First-principles data

- gaseous Ni(C2Me2)(CO)3, name: (2-butyne)tricarbonylnickel: ωB97M-V//ωB97X-D3(BJ) C 2p share of the extra electron's orbital in the fragmented anion 64 %, O 2p share of the extra electron's orbital in the fragmented anion 23 %, share of the extra electron's orbital in the fragmented anion that lies outside the free atoms' occupied shells 11 %, root-mean-square radius of the extra electron's orbital in the fragmented anion 2.3 Å
- gaseous Pd(CO)4, name: tetracarbonylpalladium: ωB97M-V//ωB97X-D3(BJ) C 2p share of the extra electron's orbital in the fragmented anion 65 %, O 2p share of the extra electron's orbital in the fragmented anion 22 %, share of the extra electron's orbital in the fragmented anion that lies outside the free atoms' occupied shells 13 %, root-mean-square radius of the extra electron's orbital in the fragmented anion 2.5 Å
- gaseous AcOEt, name: ethyl acetate: ωB97M-V//ωB97X-D3(BJ) (remark: the ion is at best metastable) C 2p share of the extra electron's orbital in the fragmented anion 92 %, H 1s share of the extra electron's orbital in the fragmented anion 7 %, root-mean-square radius of the extra electron's orbital in the fragmented anion 1.3 Å
- gaseous Ru(CO)4(thf), name: tetracarbonyl(tetrahydrofuran)ruthenium: ωB97M-V//ωB97X-D3(BJ) C 2p share of the extra electron's orbital in the fragmented anion 43 %, Ru 4d share of the extra electron's orbital in the fragmented anion 19 %, O 2p share of the extra electron's orbital in the fragmented anion 19 %, C 2s share of the extra electron's orbital in the fragmented anion 9 %, share of the extra electron's orbital in the fragmented anion that lies outside the free atoms' occupied shells 8 %, root-mean-square radius of the extra electron's orbital in the fragmented anion 2.1 Å
- gaseous CF3SO3H, name: trifluoromethanesulfonic acid: ωB97M-V//ωB97X-D3(BJ) C 2p share of the extra electron's orbital in the fragmented anion 52 %, F 2p share of the extra electron's orbital in the fragmented anion 20 %, O 2p share of the extra electron's orbital in the fragmented anion 16 %, C 2s share of the extra electron's orbital in the fragmented anion 5 %, share of the extra electron's orbital in the fragmented anion that lies outside the free atoms' occupied shells 6 %, root-mean-square radius of the extra electron's orbital in the fragmented anion 1.5 Å
- gaseous Ni(CO)3(N2), name: tricarbonyl(dinitrogen)nickel: ωB97M-V//ωB97X-D3(BJ) C 2p share of the extra electron's orbital in the fragmented anion 65 %, O 2p share of the extra electron's orbital in the fragmented anion 24 %, share of the extra electron's orbital in the fragmented anion that lies outside the free atoms' occupied shells 11 %, root-mean-square radius of the extra electron's orbital in the fragmented anion 2.3 Å
- gaseous Sn(allyl)Cl3, name: (allyl)trichlorotin: ωB97M-V//ωB97X-D3(BJ) C 2p share of the extra electron's orbital in the fragmented anion 99 %, root-mean-square radius of the extra electron's orbital in the fragmented anion 1.7 Å
- gaseous SiF3(StBu), name: (tert-butanethiolato)trifluorosilane: ωB97M-V//ωB97X-D3(BJ) C 2p share of the extra electron's orbital in the fragmented anion 72 %, H 1s share of the extra electron's orbital in the fragmented anion 24 %, root-mean-square radius of the extra electron's orbital in the fragmented anion 1.7 Å